Computed values

Compound  Symmetry  Method  Remark  Ratio of bulk to shear moduli (K/G)  Compressional wave velocity [km s⁻¹]  Shear wave velocity [km s⁻¹]  Average sound velocity [km s⁻¹]  Debye temperature θ_D [K]  Minimum lattice thermal conductivity [W m-1 K-1]  experimental value
Y2ScZrAs4  P2/m  DFT (r2SCAN)  metallic, and in good metals electrons carry most of the heat  1.48  5.63  3.36  3.72  393  0.87  -
Ba2V4Te3O18  C2/c  DFT (r2SCAN)  -  1.60  3.78  2.21  2.45  294  0.74  -
Ta₂NbIr₃  Imma  DFT (r2SCAN)  metallic, and in good metals electrons carry most of the heat  2.71  4.81  2.39  2.68  317  0.84  -
Pt2CuGe  Cmcm  DFT (r2SCAN)  metallic, and in good metals electrons carry most of the heat  3.49  4.23  1.93  2.17  261  0.74  -
YBO₂Se  Cmc2₁  DFT (r2SCAN)  -  3.01  4.78  2.29  2.58  285  0.72  -
SbP₂O₆F₂  P3̄  r²SCAN+rVV10  -  1.31  3.92  2.41  2.66  331  0.85  -
GaSb₃(PO₄)₆  R3  DFT (r2SCAN)  -  1.39  6.09  3.69  4.08  517  1.4  -
Sc₂Co₂Ga₃  C2/m  DFT (r2SCAN)  metallic, and in good metals electrons carry most of the heat  2.01  5.39  2.95  3.29  394  1.0  -
SrLa₄Pt₄  I4/m  DFT (r2SCAN)  metallic, and in good metals electrons carry most of the heat  2.46  3.04  1.56  1.75  166  0.35  -
AlTi7N8  Fm-3m  DFT (r2SCAN)  metallic, and in good metals electrons carry most of the heat  1.51  10.2  6.07  6.72  950  2.8  -
NaCl-type gadolinium bismuthide  -  r²SCAN+rVV10  metallic, and in good metals electrons carry most of the heat  1.64  3.33  1.93  2.15  201  0.40  -
V₆GaSn  Pm3̄  DFT (r2SCAN)  metallic, and in good metals electrons carry most of the heat  1.73  5.68  3.25  3.61  436  1.1  V3Ga0.5Sn0.5 (alloy, beta-W, Pm-3n): Debye temperature = 340 K (Debye fit to 119Sn thermal shift; differs from recoil-free-fraction value, Mössbauer thermal shift)
KEr₂Cu₃Se₅  Cmcm  DFT (r2SCAN)  -  1.65  3.79  2.19  2.43  257  0.57  -
BaPdAgGe₂  I4̄m2  DFT (r2SCAN)  metallic, and in good metals electrons carry most of the heat  2.34  3.92  2.04  2.29  243  0.57  -
Sr₂AgZn₂  C2/m  DFT (r2SCAN)  metallic, and in good metals electrons carry most of the heat  2.28  3.17  1.67  1.86  183  0.39  -
ScZr₄In  Cmmm  DFT (r2SCAN)  metallic, and in good metals electrons carry most of the heat  2.62  4.46  2.25  2.52  264  0.62  -
Sc4Cu2ZnAl  R-3m  DFT (r2SCAN)  metallic, and in good metals electrons carry most of the heat  2.07  5.61  3.04  3.39  385  0.95  -
Ca₂Ru₃O₈  C2/m  DFT (r2SCAN)  -  2.86  6.24  3.05  3.42  436  1.3  -
MnP₂S₈  P1̄  r²SCAN+rVV10  -  1.46  4.13  2.47  2.73  290  0.64  -
PdC₄N₂H₆Br₂  P2₁/c  r²SCAN+rVV10  -  3.02  2.48  1.19  1.34  164  0.46  -
Ni₃Cu₄Ge₂  P6̄2m  DFT (r2SCAN)  metallic, and in good metals electrons carry most of the heat  3.16  5.20  2.45  2.76  362  1.1  -
TiSn(BO₃)₂  R3̄  DFT (r2SCAN)  -  2.23  6.76  3.58  4.00  533  1.6  -
vanadium ditelluride  C2/m  r²SCAN+rVV10  metallic, and in good metals electrons carry most of the heat  1.90  3.07  1.71  1.90  192  0.41  -
Sr₁₁Mg₂Si₁₀  C2/m  DFT (r2SCAN)  metallic, and in good metals electrons carry most of the heat  1.29  5.17  3.19  3.52  345  0.70  -
W₃MoTe₂Se₆  P6̄m2  r²SCAN+rVV10  -  1.36  3.33  2.03  2.24  239  0.53  -
Sr₅Cu₂O₈  I4/mmm  DFT (r2SCAN)  -  2.23  5.60  2.97  3.32  409  1.1  -
CaSn(PO₄)₂  C2/m  DFT (r2SCAN)  -  1.47  6.23  3.72  4.12  527  1.4  -
LiZnPSe₄  I4̄  r²SCAN+rVV10  -  2.15  3.42  1.84  2.05  211  0.47  -
LiPtF₆  R3̄  DFT (r2SCAN)  -  1.27  3.01  1.87  2.06  268  0.72  -
TaPd₅Ag₂  I4/mmm  DFT (r2SCAN)  metallic, and in good metals electrons carry most of the heat  2.79  4.46  2.19  2.46  293  0.79  -
Y₂Ni₄InGe₃  P4̄m2  DFT (r2SCAN)  metallic, and in good metals electrons carry most of the heat  2.64  5.05  2.53  2.84  332  0.87  -
MoFeB  Pnma  DFT (r2SCAN)  metallic, and in good metals electrons carry most of the heat  1.60  7.53  4.40  4.88  664  1.9  -